First-principles data

formula  space group  functional  result
Mn6TiO12  P-1  HSE  maximum absolute local magnetic moment on Mn (atomic-sphere integration) 3.32 μ_B
CsDy2CuS4  Cmcm  r²SCAN  nearest-neighbour Cu–S distance 2.33 angstrom; nearest-neighbour Dy–S distance 2.70 angstrom; nearest-neighbour Cs–S distance 3.32 angstrom
Ir2Te3  R-3c  r²SCAN  nearest-neighbour Ir–Te distance 2.64 angstrom
ScTaRu  Cmcm  r²SCAN  spectral position of the reflectivity minimum 400 nm; reflectance R(λ_dip) 47 %
CsLiMnCl6  P312  r2SCAN+U+rVV10  nearest-neighbour Mn–Cl distance 2.29 angstrom; nearest-neighbour Li–Cl distance 2.50 angstrom; nearest-neighbour Cs–Cl distance 3.41 angstrom
Ba2MgIn4Sn3  P-4m2  r²SCAN  interband part of Im ε(ω) at a photon energy of 3 eV 15; interband part of Im ε(ω) at a photon energy of 5 eV 4.4
AgVS2  P-6m2  r²SCAN  me* in the ab plane 0.52 m_0; effective mass of electrons along the crystallographic c axis 0.28 m_0
Mn(VO)2(PO4)2·4H2O  I4/m  r2SCAN+U  mean atomic volume 10 A^3/atom